DFT results

Task: estimate the optB88-vdW result for beta-BiI [C2/m] (+1% biaxial strain in the (100) plane, other dimensions held).
Answer: E_strained − E_unstrained 1.189 meV/atom and ⟨σ∥⟩ (tension positive) 0.431 GPa

Task: estimate the RPBE result for W2MoSi6 [C222] (under biaxial strain of -2% in the (001) plane).
Answer: E_strained − E_unstrained 14.82 meV/atom and ⟨σ∥⟩ (tension positive) -8.979 GPa

Task: estimate the PET-OMAD-S (machine-learned potential) result for WMoB4 [R-3m] (under biaxial strain of +0.75% in the (10-10) plane).
Answer: E_strained − E_unstrained 2.016 meV/atom and ⟨σ∥⟩ (tension positive) 4.809 GPa

Q: What does MACE-MPA-0 (machine-learned potential) give for Sn2GeSiO8 [Cmm2] (under biaxial strain of +3% in the (010) plane)?
A: The E_strained − E_unstrained is 28.77 meV/atom and the ⟨σ∥⟩ (tension positive) is 13.49 GPa.

Task: estimate the rigid-ion Morse (force field) result for antiferrodistortive strontium titanate (+1.5% [001] uniaxial strain) (remark: doubtful).
Answer: E_strained − E_unstrained 1.358 meV/atom and tension-positive uniaxial stress 2.389 GPa

Task: estimate the DFT-PBE result for B2NP [P3m1] (+1% biaxial strain in the (11-20) plane).
Answer: E_strained − E_unstrained 2.956 meV/atom and ⟨σ∥⟩ (tension positive) 5.422 GPa

Task: estimate the PET-OMat-S (machine-learned potential) result for Co4HfZrSi4 [C2/m] (+1.5% uniaxial strain along [001]).
Answer: E_strained − E_unstrained 1.938 meV/atom and tension-positive uniaxial stress 3.140 GPa

Q: What does DFT-PBEsol give for Sn3Ge3Si6N16 [P1] (under biaxial strain of -1.5% in the (010) plane)?
A: The E_strained − E_unstrained is 6.612 meV/atom and the ⟨σ∥⟩ (tension positive) is -5.368 GPa.

Task: estimate the MACE-MPA-0+D3(BJ) (machine-learned potential) result for Hf2SiN4 [I-42d] (under biaxial strain of -2.4% in the (001) plane).
Answer: E_strained − E_unstrained 15.15 meV/atom and ⟨σ∥⟩ (tension positive) -8.389 GPa

Task: estimate the PET-MAD-S 1.6+D3(BJ) (machine-learned potential) result for M'-yttrium tantalate [P2/c] (under biaxial strain of -2.4% in the (001) plane).
Answer: E_strained − E_unstrained 13.45 meV/atom and ⟨σ∥⟩ (tension positive) -7.773 GPa

Q: What does rigid-ion Morse (force field) give for MgZn3O4 [Pmm2] (under biaxial strain of +0.75% in the (001) plane)?
A: The E_strained − E_unstrained is 0.297 meV/atom and the ⟨σ∥⟩ (tension positive) is 0.522 GPa.

Task: estimate the PET-OMAD-S (machine-learned potential) result for RbW2O6 [Fd-3m] (-0.8% biaxial strain in the (001) plane).
Answer: E_strained − E_unstrained 1.445 meV/atom and ⟨σ∥⟩ (tension positive) -1.931 GPa